Calculated properties

crystal & symmetry & functional & result \\
\hline
Rb3Mn2SnCl9 & P-3m1, no. 164 & r2SCAN+U+rVV10 & Vzz(Mn) 0.164 ×10²¹ V/m²; Mn-site field-gradient asymmetry parameter 0.00; Mn quadrupolar coupling magnitude 1.31 MHz; Mn NQR frequency ν_NQR (highest line) 0.392 MHz; Vzz(Sn) -0.86 ×10²¹ V/m²; Sn-site field-gradient asymmetry parameter 0.00 \\
SrAcAlS4 & P21/m, no. 11 & r2SCAN+rVV10 & valence-band separation Ev1 − Ev2 0.26 eV \\